Computed values

At the r²SCAN+rVV10 level, the AlF₃ (10-14)/ScAlO₃ (100) interface shows a work of separation of 2.82 J m-2, a shortest distance across the interface of 1.79 Å and an interface dipole of 2.85 eV.
According to r²SCAN+rVV10, F-43m GaAs(110) on Fm-3m Ba2MgWO6(110) has a work of separation of 0.706 J m-2, a shortest distance across the interface of 1.94 Å and an interface dipole of 1.34 eV.
According to r²SCAN+rVV10, the LaB₆ (111)/ThRh₃ (111) interface has a work of separation of 4.31 J m-2, a shortest distance across the interface of 2.24 Å and a ΔΦ (film relative to the substrate) of 0.00468 eV.
According to r²SCAN+rVV10, P4/nmm LaOCl(001) on R-3m KErS2(10-14) has a work of separation of 0.653 J m-2, a shortest distance across the interface of 2.72 Å and an interface dipole of 0.804 eV.